First-principles data

Formula	Space group	System	Method	Result
orthorhombic HfWTi2O8	Imm2	-2.4% [010] uniaxial strain, lateral dimensions fixed	SevenNet-l3i5 (machine-learned potential)	strain-induced change in total energy 8.567 meV/atom; σ_uniaxial (tensile > 0) -10.14 GPa
HfPtSi	F-43m	+2% uniaxial strain along [001]	rev-vdW-DF2	strain-induced change in total energy 2.985 meV/atom; σ_uniaxial (tensile > 0) 2.564 GPa
TaVNb2O10	P1	-1.5% biaxial strain in the (010) plane	PBE	strain-induced change in total energy 4.289 meV/atom; mean in-plane normal stress in the tension-positive convention -3.149 GPa
tetragonal Sc3GaAlN5	I4mm	(001) plane strained biaxially by +1.5%, remaining dimensions unchanged	MACE-MPA-0+D3(BJ) (machine-learned potential)	strain-induced change in total energy 6.837 meV/atom; mean in-plane normal stress in the tension-positive convention 6.712 GPa